Task: estimate the r2SCAN result for the Y5RhPd4 (1 0 1) surface [P4/mmm, no. 123] (slab thickness = 6.8 Å).
Answer: mean distance to the nearest neighbour 2.814 Å, distance between the film's outermost nuclei 5.405 Å and shortest distance between two atoms 2.631 Å

Q: What does PBEsol give for the GdHg (1 1 0) surface [Pm-3m, no. 221] (slab thickness = 13.1 Å)?
A: The mean distance to the nearest neighbour is 3.157 Å, the distance between the film's outermost nuclei is 10.40 Å and the shortest distance between two atoms is 3.147 Å.

Task: estimate the r2SCAN result for the (10-11) surface of Ni3Ge2 [R-3m] (8.3 Å film).
Answer: mean distance to the nearest neighbour 2.381 Å, distance between the film's outermost nuclei 7.239 Å and shortest distance between two atoms 2.361 Å

Q: What does PBEsol give for the Ag4Zn5Al (1 0 1) surface [P4/mmm, no. 123] (slab thickness = 11.0 Å)?
A: The mean distance to the nearest neighbour is 2.651 Å, the distance between the film's outermost nuclei is 10.50 Å and the shortest distance between two atoms is 2.509 Å.

Q: What does PBEsol give for a (001) film of HfVO4 (~10 Å thick ({110} of the parent tetragonal lattice), outermost O replaced by Se)?
A: The mean distance to the nearest neighbour is 2.008 Å, the height between the outermost atoms is 11.25 Å and the distance from a replaced site to the nearest atom of the rest of the film is 2.669 Å.

Q: What does r2SCAN+rVV10 give for a sheet of InGe6Te8 [R-3, no. 148] (2-layer stack)?
A: The mean distance to the nearest neighbour is 2.696 Å, the height between the outermost atoms is 9.097 Å and the mean spacing of the layers is 5.709 Å.

Q: What does r2SCAN give for the Hf6PtSe2 (10-10) surface [P-62m, no. 189] (slab thickness = 12.8 Å)?
A: The mean distance to the nearest neighbour is 2.743 Å, the distance between the film's outermost nuclei is 11.23 Å and the shortest distance between two atoms is 2.606 Å.

Task: estimate the r2SCAN result for the Pd2AuSn4 (10-11) surface [R-3m, no. 166] (slab thickness = 7.5 Å).
Answer: mean distance to the nearest neighbour 2.701 Å, distance between the film's outermost nuclei 5.598 Å and shortest distance between two atoms 2.644 Å

Q: What does PBEsol give for the Mn3Au4 (1 1 0) surface [I4/mmm, no. 139] (slab thickness = 11.7 Å) (remark: not the ground state)?
A: The mean distance to the nearest neighbour is 2.672 Å, the distance between the film's outermost nuclei is 9.452 Å and the shortest distance between two atoms is 2.619 Å.

Q: What does r2SCAN give for the (11-20) surface of Nb2GaC [R-3m] (7.8 Å film)?
A: The mean distance to the nearest neighbour is 2.285 Å, the distance between the film's outermost nuclei is 6.277 Å and the shortest distance between two atoms is 2.081 Å.

Task: estimate the PBEsol result for the (010) surface of Ag2SiTe3 [P21/c] (10.9 Å film).
Answer: mean distance to the nearest neighbour 2.569 Å, distance between the film's outermost nuclei 9.849 Å and shortest distance between two atoms 2.468 Å

Q: What does HSE06 give for the Ca5S4Se (0 1 0) surface [C2/m, no. 12] (slab thickness = 4.0 Å)?
A: The mean distance to the nearest neighbour is 2.661 Å, the distance between the film's outermost nuclei is 2.612 Å and the shortest distance between two atoms is 2.642 Å.

Task: estimate the PBEsol result for a (110) film of Ca2PdAu (~10 Å thick, outermost Ca replaced by Mg).
Answer: mean distance to the nearest neighbour 2.751 Å, height between the outermost atoms 7.129 Å and distance from a replaced site to the nearest atom of the rest of the film 2.653 Å

Task: estimate the r2SCAN result for the TiMo (0 1 0) surface [Pmmn, no. 59] (slab thickness = 4.7 Å).
Answer: mean distance to the nearest neighbour 2.564 Å, distance between the film's outermost nuclei 3.003 Å and shortest distance between two atoms 2.463 Å

Task: estimate the r2SCAN result for the Ti8Ir2Ga (0 0 1) surface [C2/m, no. 12] (slab thickness = 11.9 Å).
Answer: mean distance to the nearest neighbour 2.560 Å, distance between the film's outermost nuclei 11.20 Å and shortest distance between two atoms 2.388 Å

Q: What does r2SCAN give for the (10-10) surface of La3Te2S [P-3m1] (11.2 Å film)?
A: The mean distance to the nearest neighbour is 3.020 Å, the distance between the film's outermost nuclei is 10.32 Å and the shortest distance between two atoms is 2.831 Å.